First-principles data

Crystal  System  Theory  Remark  Core-level Co 2p3/2 binding energy (from the Fermi level, calibrated to one measured line) [eV]
clean Co(0001)  surface Co atom (bonded to 9 Co, and to Ge of the adsorbate; level with the adsorbate-free surface's top heavy atom) beside the adsorbed product of the step GeH4 → GeH3* + H*, coverage 1.19 per nm²  RPBE ΔSCF on r²SCAN+rVV10 geometries  its lab check passed, but had no case like this; its calibration, in a metal, may not carry over; the product may have lower forms; about the mean of a spin-split line  778.13